First-principles data

| formula | symmetry | system | method | remark | result |
|---|---|---|---|---|---|
| trigonal In6NP5 | P3m1, no. 156 | - | HSE06 | - | calculated gap between filled and empty levels 0.131 eV |
| rhombohedral Ca2Rh3Al | R-3m, no. 166 | neutral Al on the Ca site (Al_Ca), 24-atom host supercell, chemical potentials taken from the elemental phases | AM05 | doubtful: it includes the strain energy of another functional's geometry | formation energy 0.29 eV |